First-principles data

crystal  theory  remark  result
gas-phase reaction PF3 → PF2 + F  rev-vdW-DF2//PBE0-D3(BJ)  -  298 K enthalpy of reaction 557.1 kJ mol⁻¹
gas-phase reaction Zr(MeCp)2Me(OMe) → Zr(MeCp)2HMe + HCHO  PBE0-D3(BJ)  not checked against measurements  molar enthalpy of reaction, Δ_rH_m, at 298 K 240.3 kJ mol⁻¹; ΔS of reaction at T = 298 K and p = 1 bar 158 J/(mol K)
gas-phase reaction TaF5 + NH3 → TaF4(NH2) + HF  PBE0-D3(BJ)  not checked against measurements  molar enthalpy of reaction, Δ_rH_m, at 298 K 51.0 kJ mol⁻¹; ΔS of reaction at T = 298 K and p = 1 bar -1 J/(mol K)
bimolecular gas-phase insertion step SiCl2 + IrF6 → Ir(SiCl2F)F5  ωB97M-V//ωB97X-D3(BJ)  this method missed its lab check on transition metals' reaction enthalpies; a species has a lower, rearranged form; strong spin-orbit coupling is left out  H(products) − H(reactants) at 298 K -328.6 kJ mol⁻¹; ΔG_r at 1 bar and 100 °C -276.4 kJ mol⁻¹; ΔG_r at 1 bar and 200 °C -261.3 kJ mol⁻¹; ΔG_r at 1 bar and 300 °C -246.2 kJ mol⁻¹; ΔG_r at 1 bar and 400 °C -231.1 kJ mol⁻¹
the gas-phase reaction ZnH2 + NH3 → ZnH(NH2) + H2  PBE0-D3(BJ)  not checked against measurements  molar enthalpy of reaction, Δ_rH_m, at 298 K -7.3 kJ mol⁻¹; ΔS of reaction at T = 298 K and p = 1 bar -2 J/(mol K)
gas-phase reaction Mo(iPrCp)2H2 → Mo(iPrCp)2 + H2  ωB97M(2)//PBE0-D3(BJ)  not checked against measurements  molar enthalpy of reaction, Δ_rH_m, at 298 K 135.2 kJ mol⁻¹
SiF4 + HI → SiF3I + HF (gas-phase protonolysis)  ωB97M-V//ωB97X-D3(BJ)  -  H(products) − H(reactants) at 298 K 81.3 kJ mol⁻¹; ΔG_r at 1 bar and 100 °C 77.0 kJ mol⁻¹; ΔG_r at 1 bar and 200 °C 75.8 kJ mol⁻¹; ΔG_r at 1 bar and 300 °C 74.4 kJ mol⁻¹; ΔG_r at 1 bar and 400 °C 73.0 kJ mol⁻¹
gas-phase oxidative addition RhCp + CH3OH → RhH(CH3O)Cp  PBE0-D3(BJ)//ωB97X-D3(BJ)  the same calculation in ωB97M-V missed its lab check on transition metals' reaction enthalpies  H(products) − H(reactants) at 298 K -108.0 kJ mol⁻¹